Computed values

La2NiPd in P4/mmm by DFT-LDA → electronic density of states near the Fermi level (within about 0.2 eV) 0.948 states/eV per atom